First-principles data

amorphous Ge24Te44Se32 / r2SCAN+rVV10 (remark: a learned potential made the glass) / density: 4.914 g/cm³ / Young's modulus: 17.8 GPa / mean coordination: 2.55 / mean bond length: 2.551 Å / formation energy: -0.0485 eV/atom
a-Ni0.61Pt0.22B0.17 / r2SCAN (remark: a learned potential made the glass) / density: 12.16 g/cm³ / mean coordination: 11.7 / mean bond length: 2.467 Å
melt-quenched amorphous Ta0.5Bi0.3Al0.12Nb0.08O2.08 / r2SCAN+rVV10 (remark: a learned potential made the glass) / density: 7.305 g/cm³ / Young's modulus: 72.7 GPa / mean coordination of the cations: 5.49 / mean bond length: 2.059 Å / formation energy: -2.63 eV/atom
amorphous As26Ge24Sb20Te30 / r2SCAN+rVV10 (remark: a learned potential made the glass) / density: 5.495 g/cm³ / Young's modulus: 29.0 GPa / mean coordination: 3.01 / mean bond length: 2.656 Å / formation energy: 0.0766 eV/atom
a-Zr0.53Cu0.47 / r2SCAN (remark: a learned potential made the glass) / density: 7.321 g/cm³ / mean coordination: 12.2 / mean bond length: 2.926 Å / formation energy: -0.0409 eV/atom
melt-quenched amorphous As0.43Se0.57 / r2SCAN+rVV10 (remark: a learned potential made the glass) / density: 4.436 g/cm³ / Young's modulus: 15.4 GPa / mean coordination: 2.43 / mean bond length: 2.430 Å / formation energy: -0.0301 eV/atom
a-Fe0.49Co0.27Y0.18B0.06 / r2SCAN (remark: a learned potential made the glass) / density: 6.794 g/cm³ / mean coordination: 11.8 / mean bond length: 2.701 Å / formation energy: 0.0588 eV/atom
melt-quenched amorphous W0.45Ti0.09Mo0.06B0.4 / r2SCAN (remark: a learned potential made the glass) / density: 13.33 g/cm³ / mean coordination: 11.4 / mean bond length: 2.586 Å / formation energy: -0.0947 eV/atom
melt-quenched amorphous Zr0.71Ti0.29O2 / r2SCAN+rVV10 (remark: a learned potential made the glass) / density: 5.109 g/cm³ / Young's modulus: 135 GPa / mean coordination of the cations: 6.35 / mean bond length: 2.083 Å / formation energy: -3.56 eV/atom
melt-quenched amorphous Zr0.41Ti0.34Hf0.25O2 / r2SCAN+rVV10 (remark: a learned potential made the glass) / density: 6.057 g/cm³ / Young's modulus: 136 GPa / mean coordination of the cations: 6.32 / mean bond length: 2.073 Å / formation energy: -3.56 eV/atom
melt-quenched amorphous Zn0.42Ge0.29W0.2Ga0.09O1.735 / r2SCAN+rVV10 (remark: a learned potential made the glass) / density: 5.401 g/cm³ / Young's modulus: 67.5 GPa / mean coordination of the cations: 4.57 / mean bond length: 1.890 Å / formation energy: -1.87 eV/atom
melt-quenched amorphous Ga0.15Si0.2S0.65 / a learned potential / density: 2.095 g/cm³ / number density: 34.18 atoms/nm³ / mean coordination: 2.803
melt-quenched amorphous In0.18Te0.69Se0.13 / r2SCAN+rVV10 (remark: a learned potential made the glass) / density: 5.741 g/cm³ / Young's modulus: 22.4 GPa / mean coordination: 2.86 / mean bond length: 2.820 Å / formation energy: -0.123 eV/atom
amorphous Si35Y29Ta24Al12 oxide / a learned potential / density: 4.641 g/cm³ / number density: 72.14 atoms/nm³ / mean coordination of the cations: 5.207
a-Fe0.43Ni0.35P0.22 / r2SCAN (remark: a learned potential made the glass) / density: 7.457 g/cm³ / mean coordination: 12.0 / mean bond length: 2.518 Å / formation energy: -0.193 eV/atom
amorphous Fe58Co18Hf17Al7 / r2SCAN (remark: a learned potential made the glass) / density: 9.261 g/cm³ / mean coordination: 12.6 / mean bond length: 2.679 Å / formation energy: -0.0310 eV/atom